DFT results

DFT-r2SCAN run on V2FeIr in No. 63 finished: density = 11.12 g/cm³, cohesive energy = 5.55 eV/atom
DFT-r2SCAN run on Cu2RuO6 in P63/mcm finished: volume = 9.9 Å³/atom
DFT-r2SCAN run on Rb2NiSe3 in No. 2 finished: energy of formation = -0.89 eV/atom
DFT-r2SCAN run on NaCr4N4(110) in No. 87 finished: work function = 2.33 eV